Ba2Cu3O2Se2 (space group I4/mmm, no. 139) | r2SCAN | formation energy from the elements -1.45 eV atom⁻¹
Bi2CsKPb2 (space group Cm, no. 8) | r2SCAN (remark: doubtful: a label or description may not fit the structure that was computed) | a-axis length 12.23 Å
Co3Ru2 (space group P3m1, no. 156) | LDA | density of states within about 0.4 eV of the Fermi energy 1.190 states/eV per atom | spin polarization P close to the Fermi level -14.75 % | maximum site-projected spin moment 1.633 μB
HgSe3Te3Zn5 (space group P3m1, no. 156), P-for-Se substitution (site 2 of 3), 1 in 12 | r2SCAN | a-axis length 4.200 Å | cell parameter along the c axis 20.86 Å | ⟨d⟩ from the doped site to its 4 NNs 2.338 Å | volume change per atom -0.583 %
Sn7Ge6Si3 (space group Pm), Pb substituting for Sn (site 1 of 7), 1 in 14 | HSE06 | ΔE_sub 0.55 eV
Ag4Au3Sn2 (space group C2/m, no. 12), neutral Au-site vacancy (next to 8 Ag and 4 Sn), 36-atom cell, from the pure elements | PBEsol | formation energy 0.65 eV
Ca2CoNiN2 (space group P42/mnm), P substituting for N, 1 in 8 | r²SCAN+rVV10 (remark: doubtful: it includes the strain energy of another functional's geometry) | ΔE_sub 1.98 eV
La2NiGa6 (space group Fm-3m), (311) surface, 10.6 Å film | PBEsol | density of states within about 0.2 eV of the Fermi energy 0.444 states/eV per atom
In2NP (space group P3m1, no. 156), S-for-N substitution (site 1 of 3), 1 in 9 | PBEsol (remark: doubtful) | ΔE_sub -1.83 eV
V2Pd (space group Fd-3m) | WC | density of states within about 0.4 eV of the Fermi energy 0.983 states/eV per atom
Ir3Pt3Ti2 (space group Pmmm, no. 47), neutral Ir-on-Pt antisite (next to 6 Ir, 2 Pt and 4 Ti), 32-atom cell, from the pure elements | SOGGA (remark: doubtful: it includes the strain energy of another functional's geometry) | formation energy 0.12 eV
Sc3CoAg2 (space group Cmmm), (010) surface, 6.8 Å film | HSE06 (remark: doubtful: it includes the strain energy of another functional's geometry) | surface energy per unit area 1.38 J m⁻²
InS6Sb3 (space group Cmc21, no. 36), freestanding sheet, 2 layers | rVV10 | cleavage energy 0.54 J m⁻²
2H-CuO2Y, As-for-O substitution, 1 in 16 | HSE06 | calculated max. energy gap near EF 1.634 eV | calculated ε(lowest unoccupied) − ε(highest occupied) 0.000 eV | net spin magnetization integrated over the cell 1 μB | maximum site-projected spin moment 0.243 μB [lab value: undoped CuO2Y (phase not stated): optical gap 3.5 eV]
AlNi8 (space group I4/mmm, no. 139), (001) surface, 5.2 Å film | PBEsol+DMFT | long-time d-shell moment in the paramagnet (maximum over sites) 0.523 μB | instantaneous d-shell moment (maximum over sites) 1.029 μB | quasiparticle mass enhancement factor m*/mb 2.938
paramelaconite (Cu4O3), As-for-O substitution (site 1 of 2), 1 in 12 | r2SCAN | density of states within about 0.4 eV of the Fermi energy 0.236 states/eV per atom | spin polarization P close to the Fermi level -31.13 % | net spin magnetization integrated over the cell 3.008 μB | maximum site-projected spin moment 0.549 μB
Na2ThF6 (space group P321), neutral Na vacancy, 27-atom cell | r2SCAN | average outward displacement of the defect's nearest neighbors 0.073 Å | largest displacement of a host atom 0.340 Å
Ag3Al2GaS6 (space group P31m) | optB86b-vdW | enthalpy of mixing ΔH_mix from the P3m1 end members AgAlS2 and AgGaS2 1.689 meV atom⁻¹
CuTiW (space group P4/nmm, no. 129), (100) surface, 7.8 Å film | r2SCAN | mean nearest-neighbour distance 2.574 Å | separation of the film's two opposite outermost atomic planes 6.157 Å | minimum interatomic distance 2.482 Å
RhPt2Ni2Al5, (110) film, about 8 Å thick (on the ordered crystal's own axes), with Ag for the outermost Pt | HSE06 | density of states within about 0.2 eV of the Fermi energy 0.319 states/eV per atom
GaPdZr2 (space group P4/mmm, no. 123), Al-for-Ga substitution, 25% Al | PBEsol | density of states within about 0.4 eV of the Fermi energy 0.747 states/eV per atom
InPtSr (space group P-62m, no. 189), (10-10) surface, 19.7 Å film | SOGGA | calculated bandgap energy 0.00 eV
PdGe3P2 (space group P1) | WC | calculated bandgap energy 0.00 eV
AlInS2 (space group I4/mcm, no. 140), neutral Al interstitial, 32-atom cell | PBEsol | density of states within about 0.4 eV of the Fermi energy 0.140 states/eV per atom